Q: What does r2SCAN+rVV10 give for D0a Cu3Al(001) on a cubic RuAl(110) substrate?
A: The work of separation is 3.81 J/m², the shortest distance across is 2.30 Å and the contact potential is -0.04 eV.